DFT results

Fe2Pt (No. 141), (001) surface plane, 11.3 Å thick
functional: DFT-r2SCAN
work function: 4.61 eV

Sc5SnBi4 (No. 87), (110) surface plane, 19.8 Å thick
functional: BEEF-vdW
work function: 4.56 eV

Ir2In3 (P-3m1), (0001) surface, 22.0 Å film
functional: DFT-HSE06
work function: 4.25 eV

Mo2CoB2, (100) film, about 11 Å thick, with Ni for the outermost Co
functional: DFT-r2SCAN
work function: 4.39 eV

Ca6Pd2Ge (No. 189), (10-10) surface plane, 20.1 Å thick
functional: optB88-vdW
work function: 2.53 eV

Sc2Ni2Zn, thin (010)-oriented layer, thickness: approx. 8 Å, indexing: ordered cell
functional: DFT-HSE06
work function: 3.43 eV

HfZrMo, thin (100)-oriented layer, thickness ≈ 8 Å
functional: DFT-r2SCAN
work function: 3.32 eV

Y3IrPd2Al3 (No. 189), (10-10) surface plane, 18.1 Å thick
functional: r2SCAN+SOC
work function: 2.98 eV

GdCuGe (No. 194), (11-20) surface plane, 8.4 Å thick
functional: SOGGA
work function: 3.76 eV

CaZn (R-3m), (11-20) surface, 10.9 Å film
functional: DFT-r2SCAN
work function: 3.25 eV

BaAu2InSn (No. 129), (110) surface plane, 9.8 Å thick
functional: DFT-r2SCAN
work function: 3.70 eV

In4GaTe3Se2 (No. 160), (010) surface plane, 4.2 Å thick
functional: DFT-PBEsol
work function: 4.65 eV

IrPt8 (No. 139), (110) surface plane, 17.6 Å thick
functional: HISS
work function: 5.81 eV

Ti3Ru3Ni2Al2 (No. 38), (010) surface plane, 6.2 Å thick
functional: DFT-HSE06
work function: 4.52 eV

SrGaP (Pnma), (100) surface, 10.8 Å film
functional: DFT-r2SCAN
remark: doubtful
work function: 3.67 eV

ZrPdAg (No. 194), (10-10) surface plane, 12.3 Å thick
functional: DFT-PBEsol
work function: 3.41 eV

Zr6N2O (No. 58), (001) surface plane, 4.9 Å thick
functional: DFT-HSE06
work function: 3.16 eV

Ni2AgCuIn8 (No. 89), (110) surface plane, 4.6 Å thick
functional: BEEF-vdW
work function: 4.32 eV

SrVCoP2 (No. 119), (100) surface plane, 3.8 Å thick
functional: DFT-PBEsol
work function: 4.18 eV

InSbSe3, substitutional lead impurity at the indium site in a sheet, 1/4 substitution
functional: DFT-HSE06
remark: doubtful
work function: 5.63 eV

RhCo, thin (110)-oriented layer, ≈9-Å-thick layer, film plane {100} in the underlying cubic frame, outermost Co exchanged for Ni
functional: DFT-PBEsol
work function: 5.03 eV

Sc2N (No. 141), (001) surface plane, 7.1 Å thick
functional: DFT-PBEsol
work function: 2.88 eV

ordered Sn0.25Ge0.75 (No. 148), (11-20) surface plane, 5.2 Å thick
functional: DFT-PBEsol
work function: 4.53 eV

MgRhPdZn (F-43m), (110) surface, 4.3 Å film
functional: HISS+SOC
work function: 4.20 eV

Ca2Rh6B (No. 225), (111) surface plane, 14.0 Å thick
functional: r2SCAN+rVV10
work function: 3.97 eV

Au3InSb2 (No. 139), (001) surface plane, 8.6 Å thick
functional: DFT-HSE06
work function: 4.59 eV

Hf2CoN2 (No. 139), (001) surface plane, 11.6 Å thick
functional: rMS-RPBEl
remark: doubtful: the cells may be in different spin or electronic states, so their differences needn't come from the stated change
work function: 2.36 eV

NbPd2Al3 (No. 123), (101) surface plane, 8.5 Å thick
functional: r2SCAN+SOC
work function: 4.37 eV

MgMo4Ir5 (No. 123), (101) surface plane, 11.0 Å thick
functional: DFT-HSE06
work function: 4.25 eV

TiCu3 (No. 194), (0001) surface plane, 8.3 Å thick
functional: DFT-HSE06
work function: 4.38 eV

CuZn2Al (No. 139), (100) surface plane, 7.5 Å thick
functional: DFT-HSE06
work function: 4.36 eV

TiMnSb (No. 129), (100) surface plane, 10.2 Å thick
functional: BLYP
remark: doubtful
work function: 3.33 eV